Calculated properties

formula; space group; system; theory; remark; result
gallium arsenide; -; H interstitial complexed with substitutional Be on the Ga site (H(i)–Be(Ga)), net charge 0 e; r²SCAN; -; "Q_As (Bader, single atom at r = 2.4 Å from the defect centre) -0.22 e; average Bader charge of 3 As atoms 2.5 Å from the defect center -0.98 e; average Bader charge of 3 Ga atoms 3.8 Å from the defect center 0.66 e; average Bader charge of 4 Ga atoms 4.0 Å from the defect center 0.67 e; average Bader charge of 3 Ga atoms 4.3 Å from the defect center 0.66 e"
gas-phase dissociative electron attachment e⁻ + Ru(NH2)(hfac)(CO)2 → Ru(NH2)(hfac)(CO)⁻ + CO; -; hfac: hexafluoroacetylacetonato; PBE0-D3(BJ)//ωB97X-D3(BJ); not checked against measurements; minimum energy thermochemically required for the reaction at 0 K -0.71 eV
4H-silicon carbide; P63mc; substitutional Ti on the Si site complexed with substitutional Ga on the Si site (Ti(Si)–Ga(Si)), 4H polytype, charge 0, spin 1/2, on the hexagonal site of Si and the quasi-cubic site of Si, about Cs symmetry, nucleus: C with 4 Si at 1.89 to 1.90 Å, 3.0 Å from the atom with the most spin, mean of 2 alike; r2SCAN on HSE06 geometries; probably depends on the cell's size; net unpaired spin inside the atomic Voronoi polyhedron 0.068 electrons
F-doped 2H-WS2 (P63/mmc) with 2.08% of S sites substituted (7.7×10²⁰ cm⁻³); -; no SOC, bulk layered, periodic neutral dopants at the undoped r2SCAN+rVV10 lattice constants, m site; TASK on r2SCAN+rVV10 geometries; not checked against measurements; calculated EC − EV of the undoped host 1.373 eV
HfZrO4; Pc; W on Hf's site next to interstitial H, polar orthorhombic phase, Hf and Zr in alternate (001) planes, charge -2, spin 1/2, about C1 symmetry, nucleus: Zr with 7 O at 2.03 to 2.35 Å, 3.76 Å from the atom with the most spin; DD-PBE0 on HSE06 geometries; not checked against measurements; quadrupole interaction constant eQV_zz/h for zirconium-91 25.8 MHz
wurtzite Zn0.67Mg0.33O with Si on 2.08% of the cation sites and compensating vacancies on 2.08% of the cation sites; -; stress-free, one quasi-random Zn30Mg16SiO48 cell, single domain; r2SCAN+rVV10; not checked against measurements; "elastic stiffness constant C11 190 GPa; elastic stiffness constant C12 110 GPa; elastic stiffness constant C13 100 GPa; elastic stiffness constant C33 181 GPa; elastic stiffness constant C44 41 GPa"
reaction Si2Cl6* → 2 SiCl3* on Si-terminated PtSi(011) (axes b < a < c) precovered with 5.7 Cl per nm²; -; cell cross-section 1.58 nm^2; optB88-vdW//rev-vdW-DF2; "the same calculation in rev-vdW-DF2 missed its lab check on clean surfaces' barriers; the surface itself rearranges; the layer rearranges into a higher form than its reference, and a lower one may exist; a lower path, on which other bonds change too, may exist"; barrier height from the adsorbed reactant to the transition state 3.76 eV
amorphous Ga-Zn oxide (Ga:Zn = 1:1); -; "O atom (bonded to 2 Ga and 1 Zn; 3.32 Å from the defect) at an O vacancy holding two H (charge +2; as one H on metal and a hydroxyl; the missing O was bonded to 2 Ga and 1 Zn; nearest metals Ga at 1.9 Å, Ga at 1.9 Å, Ga at 3.5 Å, Zn at 3.8 Å and Ga at 3.8 Å)"; LAK on r2SCAN geometries; "such values missed their lab check; a learned potential made the glass; includes a lasting rearrangement of the glass; the sign means little, as η is near 1"; nuclear quadrupole coupling constant C_Q of ¹⁷O -4.76 MHz
Si dangling bond back-bonded to two Si and one O near the HfO2/Si(001) interface; -; 0.4 Å into the Si from interface 1, the upper (001) face of Si against HfO2, total charge 0, reaction: Si• + HCl → Si-Cl + H; RPBE; "one path at one site in one model; the released atom ends up bonded, not free; the start was held apart, and is no minimum; the path dips below its end; the products have a lower arrangement; not checked against measurements"; reaction energy, ΔE -0.67 eV
reaction MoH2Cp2* → MoH2(Cp)* + (Cp)* on Mo(110); -; -; optB88-vdW//rev-vdW-DF2; "the same calculation in rev-vdW-DF2 missed its lab check; it probably has a faster way to split"; transition-state energy relative to the gas-phase reactant -4.15 eV
Si(001)-2×1 with Cl termination; -; "reaction P(SiH3)3(g) + Cl* → P(SiH3)2* + SiH3Cl(g) (exchange with a surface group; the two bonds swap partners) at a surface Si atom, slab area 2.36 nm² per cell"; HSE06-D3(BJ)//r2SCAN+rVV10 with a CCSD(T) cluster correction; "not checked against measurements; includes a rearrangement after desorption"; desorption energy of the gas-phase product -0.25 eV
Al3GaP4; P-43m; substitutional Sb on the Ga site (Sb(Ga)), ordered phase of the alloy; DD-RSH-CAM; -; "r_min(Sb–P), charge state q = +2 2.48 Å; displacement of Sb from the lattice site in charge state +2 0.00 Å; r_min(Sb–P), charge state q = +1 2.56 Å; displacement of Sb from the lattice site in charge state +1 0.01 Å; r_min(Sb–P), charge state q = 0 2.63 Å; displacement of Sb from the lattice site in charge state 0 0.03 Å"
amorphous In-Ga oxide (In:Ga = 3:1); -; O atom (bonded to 3 Ga at 1.85 to 2.06 Å), defect-free, quenched sample 8; r²SCAN; "such values missed their lab check; a learned potential made the glass"; "nuclear quadrupole coupling constant C_Q of ¹⁷O 5.03 MHz; EFG tensor asymmetry 0.19"
CH3_ad on the IrAl(110) facet terminated by both Al and Ir and already bearing PF3 at a surface density of 2.9 nm⁻²; -; cell cross-section 1.02 nm^2; rev-vdW-DF2; -; "closest C(ads)–Ir(surf) contact 2.18 Å; C-H bond length of the adsorbed species 1.10 Å"
In-Ga-Zn oxide (amorphous, 2:1:3 metal atomic ratio); -; "Zn atom (bonded to 4 O; 2.50 Å from the defect) at interstitial H (charge +1; as a hydroxyl; nearest metals Zn at 2.5 Å, Zn at 2.5 Å, Zn at 2.6 Å, In at 2.7 Å and In at 3.2 Å)"; LAK on r2SCAN geometries; "such values missed their lab check; a learned potential made the glass; includes a lasting rearrangement of the glass"; nuclear quadrupole coupling constant C_Q of ⁶⁷Zn 24.9 MHz
C-type scandium oxide; -; substitutional N on the O site complexed with substitutional Al on the Sc site (N(O)–Al(Sc)), charge state +4, C1 symmetry; RPBE at r2SCAN's lattice; -; "average distance between the defect N atom and 2 neighboring O atoms 1.342 Å; average distance between the defect Al atom and 3 neighboring O atoms 1.755 Å"
Si-H bond of Si(OSiH3)(SiH3)2-H, a model cluster for native silicon oxide, oxidized by aqueous ClO⁻; -; 3 more waters included explicitly, 1 mol dm⁻³ etchant, oxidation proceeds stepwise; ωB97M-V/SMD//B3LYP-D4; this method missed its lab check; "reactant-complex free energy at 25 °C, referenced to the free reactants 25.6 kJ mol⁻¹; Gibbs free energy of the intermediate (adduct) relative to the separated reactants at 25 °C 18.7 kJ mol⁻¹; free-energy barrier height of TS2 vs. free reactants (H–O made, Si–H and O–Cl broken), 25 °C 65.0 kJ mol⁻¹; ΔG(separated reactants → product complex) at 25 °C -392.8 kJ mol⁻¹"
Ir(111) covered by a quarter monolayer of fcc-hollow O in a (2×2) structure; -; "band of the bend of CH bonded to two C and Ru (mixed with the C-C stretch of CH bonded to two C and Ru; the 4th highest in wavenumber of 6 such; 2 modes per cell) at the reacting site after the step RuCp2 → Ru(C5H5)* + C5H5*, supercell cross-section 1.0 nm²"; GGA-PBEsol; "such values missed their lab check in r2SCAN+rVV10; the product may have lower forms"; harmonic freq. (intensity-weighted avg.) 986 1/cm
interstitial O in amorphous Ga-Zn oxide (Ga:Zn = 2:1); -; mean over sites; HSE06 + transition-state theory with r2SCAN prefactors; "a learned potential made the glass; not checked against measurements; it may sooner change its charge at most sites; a lower hop is often missed"; "log10(rate/s⁻¹) of O-O bond migration to a new O pair, lowest barrier, q = 0, T = 100 °C -5.7; log10(rate/s⁻¹) of O-O bond migration to a new O pair, lowest barrier, q = 0, T = 250 °C -0.3; log10(rate/s⁻¹) of O-O bond migration to a new O pair, lowest barrier, q = 0, T = 400 °C 2.6"
W at the Σ17(410)[001] STGB in fcc Cu; -; 1 solute atom per 0.79 nm²; GGA-PBEsol; the same calculation in r2SCAN missed its lab check; minimum segregation energy over all sites, relative to a substitutional site in bulk Cu (negative if bound) -0.69 eV
Mn-doped In2O3 (Ia-3, 9.5×10²⁰ cm⁻³, 3.12% of In sites substituted); -; r2SCAN cell dimensions of the dopant-free crystal, periodic neutral dopants on 6-coordinate sites with O ligands, local point group 2, spin-orbit effects excluded; HSE06 on r2SCAN geometries; "not checked against measurements; another form is close in energy, and other methods may prefer it; other states lie between the host-like edges"; "calculated Eg(doped) − Eg(undoped), taken between host-like band edges 0.048 eV; calculated gap between occupied and unoccupied bands of the doped supercell at the sampled k-points 2.040 eV"
protonolysis reaction WF3I3(g) + HI(g) → WF2I4(g) + HF(g); -; -; ωB97M-V//ωB97X-D3(BJ); this method missed its lab check on transition metals' reaction enthalpies; "H(products) − H(reactants) at 298 K 35.6 kJ mol⁻¹; reaction Gibbs free energy (T = 100 °C, p = 1 bar) 39.6 kJ mol⁻¹; reaction Gibbs free energy (T = 200 °C, p = 1 bar) 40.9 kJ mol⁻¹; reaction Gibbs free energy (T = 300 °C, p = 1 bar) 42.1 kJ mol⁻¹; reaction Gibbs free energy (T = 400 °C, p = 1 bar) 43.4 kJ mol⁻¹"
In-Ga-Zn oxide (amorphous, 2:1:1 metal atomic ratio); -; "Ga atom (bonded to 4 O; to 5 O without the defect; 2.88 Å from the defect) at interstitial H (charge +1; as a hydroxyl; nearest metals Zn at 2.5 Å, In at 2.6 Å, Zn at 2.7 Å, Ga at 2.9 Å and Zn at 2.9 Å)"; LAK on r2SCAN geometries; "such values missed their lab check; a learned potential made the glass; includes a lasting rearrangement of the glass"; ⁷¹Ga NMR quadrupolar coupling parameter C_Q -30.2 MHz
initially bare MgO(100), then modified (O replaced by 2 Cl: 0.7 per nm²); -; recoil ejection of Mg from the surface, kick along the outward normal to the Mg atom, which has 4 Mg-O and 1 Mg-Cl bonds to the surface and lies 2.45 Å below the highest atom, 1.41 nm² cell at 0 K, one trajectory after a recoil of 12.66 eV; r2SCAN molecular dynamics; -; "attractive force drawing Mg back to the surface after 52.71 fs 1.36 eV/Å; attractive force drawing Mg back to the surface after 67.03 fs 0.80 eV/Å; attractive force drawing Mg back to the surface after 80.79 fs 0.35 eV/Å"